{"formula": "La2SnAs", "sg": "Cmcm", "xc": "r²SCAN+rVV10", "elastic stiffness constant C11 [GPa]": 104, "elastic stiffness constant C12 [GPa]": 38.5, "elastic stiffness constant C13 [GPa]": 57.3, "elastic stiffness constant C22 [GPa]": 127, "elastic stiffness constant C23 [GPa]": 27.0, "elastic stiffness constant C33 [GPa]": 107}
{"formula": "Ti8InBi2", "sg": "C2/m", "xc": "DFT-r2SCAN", "elastic stiffness constant C11 [GPa]": 157, "elastic stiffness constant C12 [GPa]": 67.1, "elastic stiffness constant C13 [GPa]": 42.2, "elastic stiffness constant C22 [GPa]": 171, "elastic stiffness constant C23 [GPa]": 73.3, "elastic stiffness constant C33 [GPa]": 204}
{"formula": "Ag3SbSe2S2", "sg": "C2", "xc": "r²SCAN+rVV10", "elastic stiffness constant C44 [GPa]": 14.3, "elastic stiffness constant C55 [GPa]": 10.1, "elastic stiffness constant C66 [GPa]": 20.1, "elastic stiffness constant C15 [GPa]": -9.0, "elastic stiffness constant C25 [GPa]": -1.8, "elastic stiffness constant C35 [GPa]": 1.8}
{"formula": "La4Ir3Pd", "sg": "Pmm2", "xc": "DFT-r2SCAN", "elastic stiffness constant C44 [GPa]": 37.4, "elastic stiffness constant C55 [GPa]": 17.1, "elastic stiffness constant C66 [GPa]": 22.8}